Simulation summary

1. hexagonal Ti3Rh2In3 [P-62m]: r²SCAN lattice constant a 7.276 Å, lattice constant c 3.070 Å
2. monoclinic CoIrPt4Al8 [C2/m]: r²SCAN energy of formation -1.00 eV per atom
3. (110)-oriented tetragonal HgZnO2 surface [I-42d], 8.8 Å film: vdW-DF3-opt1 electron affinity 5.18 eV
4. Ba2In2O5 [C2/m]: GGA-PBEsol bulk modulus 78 GPa
5. monoclinic Ag2Al2SSe3 [C2], substitutional phosphorus on the sulfur site (P_S), 1 in 4: HSE calculated widest gap near the Fermi level 1.327 eV, calculated gap between filled and empty levels 1.092 eV, net spin moment of the cell 1 μB, largest spin moment on one atom 0.266 μB
6. (001)-oriented orthorhombic Sr2PdO3 surface [Immm], 12.7 Å film: r²SCAN calculated smallest direct gap 0.804 eV
7. (10-10)-oriented hexagonal GdNiAl surface [P-62m], 11.8 Å film: HSE density of states within about 0.2 eV of the Fermi level 0.534 states/eV per atom, spin polarisation near the Fermi level 20.14 %, largest spin moment on one atom 7.249 μB
8. Ni2CuAl3 [P4/mmm], (110) surface, 6.1 Å film: SevenNet-l3i5 (machine-learned potential) surface energy 1.45 J/m²
9. trigonal TiPt3Si6 [P3m1]: MACE-MPA-0 (machine-learned potential) shear modulus (Hill average) 38.64 GPa, Young's modulus (Hill average) 106.0 GPa, elastic constant C11 160.9 GPa, elastic constant C12 117.0 GPa, elastic constant C13 101.9 GPa, elastic constant C33 303.5 GPa
10. (0001)-oriented rhombohedral Ir3Al4 surface [R-3m], 6.7 Å film: r2SCAN+rVV10+SOC surface energy 1.95 J/m²
11. orthorhombic Sr2ZnAsBi [Cmc2_1]: WC volume 30.1 Å³ per atom
12. Cd8S3Se3Te2 [Pm], neutral Se-on-S antisite (site 2 of 2), 32-atom cell: HSE mean outward shift of the defect site's first shell of neighbours 0.087 Å, largest shift of a host atom 0.095 Å